r2SCAN+rVV10 gives glassy Zn-Ga-O (cation ratio Zn:Ga = 51:49) (remark: a learned potential made the glass) a density of 5.32 g/cm³.
r2SCAN+rVV10 gives glassy boron-nitrogen (54 at.% B and 46 at.% N, ρ = 2.716 g/cm³) (remark: a learned potential made the glass; this method failed its lab check; its conductivities tend to be low) a Allen-Feldman thermal conductivity (600 K) of 2.83 W/(m K).